DFT results

compound & space group & system & theory & hole mass in HSE06 without spin-orbit coupling, in the lightest direction [mₑ] & hole mass in HSE06 without spin-orbit coupling, in the heaviest direction [mₑ] & assured density-of-states mass of the holes in HSE06 without spin-orbit coupling [mₑ] & complexity factor of the holes in HSE06 without spin-orbit coupling & assured complexity factor of the holes in HSE06 without spin-orbit coupling & least vertical distance from the holes' band to the next, near its edge, in HSE06 without spin-orbit coupling [eV] \\
\hline
InAl$_2$As$_3$ & Cmc2$_1$ & carriers: holes & DFT-HSE06 & 0.60 & 1.04 & 1.09 & 1.9 & 1.9 & 0.00 \\